Computed values

When Co₂LiSi (#225) is calculated with HSE06, the ΔEf is -0.20 eV per atom. We ran r²SCAN on FeZr₃Hf₃Se₂ (#189) (1/1 superlattice) and found that its ΔEf is -0.68 eV per atom. We ran LDA on Zn₄Au₆NbTa (#123) (1/1 superlattice) (remark: doubtful: it includes the strain energy of another functional's geometry) and found that its ΔEf is -0.20 eV per atom. When GaAlTe₂ (#123) (1/1 superlattice) is calculated with SevenNet-0 (machine-learned potential), the ΔEf is -0.19 eV per atom.